Computed values

vdW-DF gives cubic barium fluoride [#225] (uniaxially strained by +2.4% along [001], zero transverse strain) a strain-induced change in total energy of 3.875 meV per atom and a uniaxial tensile stress (negative in compression) of 2.473 GPa.
PET-OMAD-S (machine-learned potential) predicts that aluminum nitride (AlN) (biaxially strained by -1.2% in the (0001) plane) has a strain-induced change in total energy of 4.387 meV per atom and an average of the two in-plane principal stresses (tension taken as positive) of -5.713 GPa.
PET-OMAD-S+D3(BJ) (machine-learned potential) predicts that Mg2CaSb2 [#164] (biaxially strained by +1% in the (0001) plane) has a strain-induced change in total energy of 1.656 meV per atom and an average of the two in-plane principal stresses (tension taken as positive) of 0.985 GPa.
GGA-PBEsol gives InTi2C MAX phase ((0001) biaxial strain, ε∥ = +2%, ε⊥ = 0) (remark: doubtful) a strain-induced change in total energy of 13.17 meV per atom.
PET-OMAD-S (machine-learned potential) gives zinc-blende CdTe [F-43m] (-1% biaxial strain in the (110) plane) a strain-induced change in total energy of 1.348 meV per atom and an average of the two in-plane principal stresses (tension taken as positive) of -0.638 GPa.
PET-MAD-S 1.6 (machine-learned potential) gives SrGaSiH [P3m1] (-2% biaxial strain in the (0001) plane) a strain-induced change in total energy of 7.234 meV per atom and an average of the two in-plane principal stresses (tension taken as positive) of -3.215 GPa.
GGA-PBEsol gives AlYN2 [#156] ((0001) biaxial strain, ε∥ = +2%, ε⊥ = 0) a strain-induced change in total energy of 9.825 meV per atom and an average of the two in-plane principal stresses (tension taken as positive) of 5.438 GPa.
PET-OMAD-S+D3(BJ) (machine-learned potential) gives ordered ZnS0.5Se0.5 [#115] (biaxially strained by -1% in the (001) plane) a strain-induced change in total energy of 1.054 meV per atom and an average of the two in-plane principal stresses (tension taken as positive) of -0.846 GPa.
DFT-LDA gives GaAlBAs3 [P3m1] (+1% biaxial strain in the (11-20) plane) a strain-induced change in total energy of 2.344 meV per atom and an average of the two in-plane principal stresses (tension taken as positive) of 1.895 GPa.
TPSS gives indium(III) nitride (InN) (biaxially strained by +2.4% in the (0001) plane) a strain-induced change in total energy of 11.83 meV per atom and an average of the two in-plane principal stresses (tension taken as positive) of 5.119 GPa.
PET-OMAD-S+D3(BJ) (machine-learned potential) gives ordered Mg0.5Cd0.5S [#156] ([0001] axis strained uniaxially by +3%) a strain-induced change in total energy of 3.899 meV per atom and a uniaxial tensile stress (negative in compression) of 1.898 GPa.
optB88-vdW predicts that B3 zinc(II) oxide (biaxially strained by +1.5% in the (001) plane) has a strain-induced change in total energy of 1.171 meV per atom and an average of the two in-plane principal stresses (tension taken as positive) of 1.210 GPa.